Simulation summary

formula	symmetry	case	functional	remark	result
Gd2SeTe	R-3m	-	PBEsol	-	formation energy -1.71 eV atom⁻¹
Cd2ZnS3	Imm2	at 1.5 gigapascals	PBE	doubtful	⟨ε∞⟩ 6.120; n_avg (long-wavelength limit, mean over directions) 2.474